DFT results

Calculations on a (11-20)-oriented W2ReC3 surface (space group P-6m2) with r2SCAN yield a surface energy γ of 3.67 J/m^2.
Calculations on RaNbO3 (space group P6_3/mmc) with r2SCAN yield a modulus of rigidity (G) of 78 GPa and a tensile modulus of 199 GPa.
Calculations on MgZnS2 (space group I-42d) with r2SCAN yield a modulus of rigidity (G) of 27 GPa and a tensile modulus of 71 GPa.
With the Bethe-Salpeter equation for an X-ray absorption spectrum (on r²SCAN's bands), we obtain for (SF3)(BF4) (space group R3m) a σ_abs at the first S K-edge XAS peak (BSE) of 1.49 Mb.
With r²SCAN+rVV10, we obtain for MgGaTeIBr (space group R3m) a modulus of rigidity (G) of 13 GPa and a tensile modulus of 33 GPa.
Calculations on CdSi7As2 (space group I-4m2) with HSE06 yield a calculated band-gap energy of 0.40 eV.
Calculations on Ca2Sc4SiS5 (space group P2/m) with r²SCAN, from the optical spectrum yield a ħω_p (Drude) of 3.24 eV.
Calculations on BaHg3Ti4O12 (space group Im-3) with r²SCANh yield an electronic part of the relative permittivity (ε_el) of 6.69, a frequency of the softest optical mode at the Brillouin-zone center of -149 cm^-1 and a frequency of the highest optical mode at the Γ point (LO–TO splitting included) of 727 cm^-1.
With r²SCAN+U, we obtain for La2Cu2O5 (space group Pbam) a modulus of rigidity (G) of 51 GPa and a tensile modulus of 138 GPa.
Calculations on Co2Pt3 (space group I4/mmm) with phonons alone in PBEsol, with the spins held in order, at 300 K yield an electron mean free path due to electron-phonon scattering at 300 K of 31.8 nm and an electron-phonon resistivity ρ_e-ph at T = 300 K of 4.26 micro-ohm cm.
Calculations on TbAu3In2 (space group P6_3/mmc) with r2SCAN (remark: 4f moments left out) yield a net magnetization of 0.00 μ_B/atom.
With r²SCAN+rVV10, we obtain for Pb4MgSeS4 (space group I4/m) a cell volume per atom of 25.2 A^3/atom.